SCAN run on ordered Pd5AuSb0.5As0.5 (I4/mmm) (remark: doubtful: it includes the strain energy of another functional's geometry) finished: Pd5AuAs–Pd5AuSb mixing energy (P4/mmm endmembers as reference) = 9.543 meV/atom